Calculated properties

1. NbWSe4 (Cm), atomically thin sheet, 2L: LDA density of states N(E) averaged over approximately EF ± 0.2 eV 0.554 states/eV per atom
2. (0 0 1)-oriented magnesium metagermanate surface (C2/m), 11.5 Å thick film: r²SCAN (remark: doubtful: it includes the strain energy of another functional's geometry) γ_surf 1.46 J m-2
3. Sn2GeSi5 (Cmm2), neutral Sn vacancy, 32-atom cell, from the pure elements: MACE-MPA-0 (machine-learned potential) energy of formation 1.64 eV
4. zincblende boron monophosphide, S substituting for P, substitution level 1/27: MACE-MPA-0 (machine-learned potential) substitution energy 0.92 eV
5. (1 0 0)-oriented TaV surface (P21/m), 8.3 Å thick film: GGA-PBE vacuum work function 3.74 eV
6. (11-20)-oriented TiNbC2 surface (R-3m), 7.7 Å thick film: GGA-PBEsol γ_surf 3.67 J m-2
7. Sc2InN3 (C2/m), neutral N-site vacancy (next to 2 In and 4 Sc), 36-atom simulation cell, with respect to the elemental phases: GGA-PBE (remark: doubtful: it includes the strain energy of another functional's geometry) energy of formation 2.40 eV
8. (11-20)-oriented CdNiO2 surface (P3m1), 6.5 Å thick film: LDA density of states N(E) averaged over approximately EF ± 0.2 eV 0.489 states/eV per atom, maximum site-projected spin moment 1.344 Bohr magnetons